Simulation summary

AgInTeSe [I212121]
functional: r2SCAN+rVV10
gap slope with pressure: 32.9 meV/GPa
calculated gap slope with log volume: -1.58 eV
calculated least direct gap slope with log volume: -1.58 eV
hydrostatic bulk modulus: 48.1 GPa

magnesium rhodium gallium silicide (Mg2Rh5GaSi2) [P4/mbm]
functional: r²SCAN
nearest neighbours (Rh–Si): 2.32 Å
nearest neighbours (Rh–Ga): 2.60 Å
nearest neighbours (Mg–Si): 2.69 Å